Calculated properties

Zr₂Sc₂SiGe₃As₄ (space group Fmm2, no. 42)
functional: DFT (PBEsol)
bulk modulus: 105 GPa

PdOsAs (space group F-43m, no. 216)
functional: DFT (PBEsol)
bulk modulus: 221 GPa

AlZr₂Hf (space group I4/mmm, no. 139)
functional: DFT (PBEsol)
bulk modulus: 107 GPa

AgIrTi₄ (space group P4/mmm, no. 123)
functional: hybrid DFT (HSE06)
bulk modulus: 150 GPa

Nb₃VCN₃ (space group P3m1, no. 156)
functional: SevenNet-l3i5 (machine-learned potential)
bulk modulus: 327 GPa

Al₆Cu₂Pt₃Ru (space group I4mm, no. 107)
functional: PET-MAD-S 1.6 (machine-learned potential)
bulk modulus: 144 GPa

Zr₃Lu (space group P4/mmm, no. 123)
functional: DFT (PBEsol)
bulk modulus: 76 GPa

inverse Heusler GaNiCo₂
functional: HSEsol
remark: doubtful: the cell is unstable against strain in DFT
bulk modulus: 209 GPa

BiTlMgCl₆ (space group P312, no. 149)
functional: DFT (PBEsol)
bulk modulus: 18 GPa

HgCd₄S₃Se₂ (space group Imm2, no. 44)
functional: DFT (PBEsol)
bulk modulus: 57 GPa

Sr2PdPtAs2 (space group Pc)
functional: MACE-MPA-0 (machine-learned potential)
bulk modulus: 64 GPa

Al2Te2BrI (space group Cm)
functional: rVV10
bulk modulus: 17 GPa

AlGa₃SbAs₃ (space group P3m1, no. 156)
functional: GFN1-xTB (tight binding)
bulk modulus: 58 GPa

Cd₄SSe₂Te (space group C2/m, no. 12)
functional: PET-OMAD-S (machine-learned potential)
bulk modulus: 60 GPa

SnSr₂BaO (space group P4/mmm, no. 123)
functional: DFT-LDA
bulk modulus: 51 GPa

GaLi₃Ca₂ (space group Cm, no. 8)
functional: PET-OMat-S (machine-learned potential)
bulk modulus: 22 GPa